According to r2SCAN meta-GGA, intermetallic Au4Zn4Sn (space group I4/m) has a volume of 17.5 Å³/atom.